r2SCAN+rVV10 on rescaled r2SCAN geometries run on RhAl (Pm-3m, cubic), C trapped at a vacancy of Al, C next to 1 Al and 4 Rh, including the vacancy's formation, C taken from CH4 with release of H2, removed Al referred to the pure element (remark: not checked against measurements) finished: dissolution energy neglecting zero-point vibrations = 7.30 eV, dissolution energy with r2SCAN zero-point correction = 6.73 eV
RPBE//r2SCAN+rVV10 run on clean Si(001)-2×1, reaction Ga(CH3)3(g) → Ga(CH3)2* + CH3* (dissociative adsorption; the two halves go to the two atoms of one dimer) at whichever two nearby dimer atoms give the lowest path (bare Si and bare Si), 2.36 nm² cell (remark: not checked against measurements) finished: pre-reaction adsorption energy, negative when bound = 0.21 eV, reaction energy relative to the separated reactants = -1.94 eV
r²SCAN run on Si solute at the (11-22)[1-100] STGB in hcp Ru, substituting for Ru, 1.06 solute atoms per nm² finished: nearest-neighbour Si–Ru spacing (minimum) = 2.49 angstrom, QTAIM (Bader) atomic charge of the Si solute = 0.38 e, GB expansion along the plane normal, referenced to the clean GB = -0.01 angstrom
TASK on r2SCAN geometries run on GaN:Cd (P6₃mc) with [Cd] = 9.2×10²⁰ cm⁻³ (2.08% of Ga sites), periodic array of neutral dopants, at the undoped r2SCAN lattice, no spin-orbit coupling (remark: not checked against measurements) finished: total moment μ_tot per dopant = 0.66 Bohr magnetons, local magnetic moment of Cd = 0.03 Bohr magnetons, spin moment on the atoms adjacent to Cd = 0.25 Bohr magnetons
PBE0-D3(BJ)//ωB97X-D3(BJ) run on gaseous Ta(NtBu)(NEt2)3, name: (tert-butylimido)tris(diethylamido)tantalum (TBTDET) (remark: not checked against measurements; the ion is at best metastable) finished: electron affinity (adiabatic) = -0.39 eV, vertical electron detachment energy of the anion = 0.64 eV
B3LYP-D4/C-PCM with 12 explicit outer waters run on aqueous [WF6]⁻ ion, octahedral, doublet finished: average W–F bond length = 1.914 angstrom, number of hydrogen bonds accepted from the solute by outer-shell water molecules = 0.00, number of hydrogen bonds donated to the solute by outer-shell water molecules = 3
HSE run on monoclinic HfO2, P(O) defect, on the O site with 3 Hf neighbours at a mean 2.08 Å, net spin 1 μB at charge +2 and 0 μB at charge +1, in a metastable form at charge +1 (remark: it has rearranged away from the named sites; one charge is never the lowest (negative U)) finished: (+2/+1) charge transition level above the VBM = 2.65 eV, (+2/+1) charge transition level below the CBM = 3.07 eV
RPBE ΔSCF on r2SCAN+rVV10 geometries run on bare NiSi(010), in the setting Pnma, whose b is the shortest axis, C atom (bonded to 2 F, and to 2 Si of the surface) of intact adsorbed CF2, coverage 0.89 per nm² (remark: not checked against measurements; the thin slab distorts; the surface is metastable, as it has a lower form; at best metastable, as a reacted form is lower; a bond of the surface opens) finished: XPS chemical shift of C 1s vs. C bonded to 2 F in CF2(g) (adsorbate-free surface work function added) = -6.46 eV
rev-vdW-DF2 run on Ru–Cl bond scission of RuCl* to Ru* + Cl* over the Al termination of RuAl(100) (remark: this method puts whole depositions too far uphill) finished: reaction energy for separately adsorbed reactants and products = 0.06 eV
r²SCAN run on melt-quenched amorphous InGaZnO4 (quench rate 270 K/ps), Ga atom (with a share of the trapped electrons; neighbours O at 1.86, 1.86 and 1.88 Å; nearest metal Zn at 2.45 Å; 1.96 Å from the defect) at an O vacancy (charge 0; the missing O was bonded to 1 In, 1 Ga and 1 Zn; nearest metals Zn at 1.3 Å, Ga at 2.0 Å, In at 2.4 Å, Ga at 3.2 Å and Ga at 3.5 Å) (remark: not checked against measurements; a learned potential made the glass; with the core hole its sign may differ) finished: initial-state Ga 1s core-level binding energy shift relative to the Ga average in the defect-free film = 0.13 eV, defect-induced initial-state shift in the Ga 1s binding energy of the same atom = 0.33 eV
rev-vdW-DF2 run on *CH3CH2CH3 → *CH3CH2CH2 + *H over Ir(211) (remark: this method missed its lab check) finished: reaction barrier measured from the adsorbed reactant = 0.29 eV, energy of the activated complex relative to the reactant in the gas phase = -0.23 eV
DD-PBE0 on r2SCAN geometries run on interstitial In in amorphous Al3O3N, Fermi level at mid-gap (remark: not checked against measurements; a learned potential made the glass) finished: stable charge state q = 3 e
r2SCAN+rVV10 run on H-covered Ge(001)-2×1, reaction SiH2Cl2(g) + H* → SiH2Cl* + HCl(g) (exchange with a surface group; the two bonds swap partners) at a surface Ge atom, 2.56 nm² cell (remark: not checked against measurements) finished: activation energy from the adsorbed state = 1.67 eV, ΔE‡ measured from the infinitely separated reactants = 1.38 eV, reverse barrier from the adsorbed products = 1.10 eV, max(E_j − E_i) over all states i and later states j of the reaction path, including the desorbed state = 1.67 eV
transition-state theory on rev-vdW-DF2//r2SCAN+rVV10 run on methylated amorphous SiO2 with 2.8 Si-CH3/nm² and 1.4 OH/nm² (model of SiOCH), (1-ethyl-1,4-cyclohexadiene)(ethylbenzene)ruthenium adsorbed, 1.45 nm² cell, gas at 10 Pa (remark: not checked against measurements; one patch of a glass that a learned potential made; the slab may have a lower form) finished: log10 θ_eq of the intact molecule at 250 °C, neglecting reactions = -7.9
DD-PBE0 run on N occupying the oxygen site in amorphous 2:1:1 In-Ga-Zn oxide, at an O site originally bonded to Zn at 1.92 Å, Zn at 2.02 Å, In at 2.09 Å, In at 2.15 Å, Fermi level at the conduction band minimum, against ½N2 and ½O2 (remark: a learned potential made the glass; not checked against measurements, and a related check on crystals missed; one site in one model) finished: E^f (q = +1) = 5.81 eV, E^f (q = -1) = 3.36 eV
rev-vdW-DF2 run on bare Mo(110), ordered monolayer of the thiol C6H5F9S (R-SH → RS* + ½ H2, R = 1H,1H,2H,2H-perfluorohexyl), 3.58 molecules per nm², 1 per cell (remark: not checked against measurements) finished: SAM formation energy per molecule vs the unfunctionalized surface and gas-phase precursor (negative if exothermic) = -2.83 eV, monolayer formation energy per unit area from the uncoated surface and the gas (negative if favourable) = -10.1 eV/nm², work function of the bare surface = 4.86 eV